Calculated properties

crystal, case, method, remark, quadrupole coupling C_Q of ¹⁷O [MHz], field-gradient asymmetry η
amorphous InGaZnO4 (cooled at 270 K/ps), "O atom (neighbours Ga at 1.92 Å (which has 4 O), Zn at 1.96 Å (4 O), Zn at 2.07 Å (4 O), Zn at 2.08 Å (4 O); 2.9 Å from the defect) at an O vacancy (charge +2; the missing O was bonded to 2 In and 2 Zn; nearest metals In at 2.4 Å, Zn at 2.4 Å, In at 2.4 Å, Zn at 2.5 Å and Zn at 3.2 Å)", LAK on r²SCAN geometries, such values missed their lab check; a learned potential made the glass, -3.04, 0.56